Crystal, System, Theory, Bader charge of the reacting W atom at the transition state [e], Bader charge of the reacting C atom at the transition state [e], Bader charge of the reacting H atom at the transition state [e]
clean W(110), "reaction CF3C2H4SH → C3H4F3S* + H* (by C-H scission), 1.13 nm² supercell", r2SCAN+rVV10, 0.20, -0.14, -0.16